When an O vacancy with added N near the interface of amorphous Al2O3 on amorphous InGaZn4O7 (1.0 Å into the amorphous InGaZn4O7 from interface 1) is calculated with HISS (remark: one site in one model; includes a wider rearrangement of the stack; the same calculation in HSE06 missed its lab check), the trap energy ET − EV for the +3/+2 transition, with respect to the a-InGaZn4O7 valence band is 1.34 eV, the trap energy ET − EV for the +2/0 transition, with respect to the a-InGaZn4O7 valence band is 1.85 eV and the trap energy ET − EV for the +2/-1 transition, with respect to the a-InGaZn4O7 valence band is 1.83 eV. We ran TASK on an O vacancy near the interface of amorphous HfO2 on amorphous InGaZn4O7 (6.7 Å into the amorphous InGaZn4O7 from interface 1, at a site bonded to 2 Ga + 1 Zn) (remark: one site in one model; a metastable level in HSE06; the glass itself may hold the carrier; the same calculation in HSE06 missed its lab check) and found that its trap energy ET − EV for the +1/0 transition, with respect to the a-InGaZn4O7 valence band is 0.77 eV.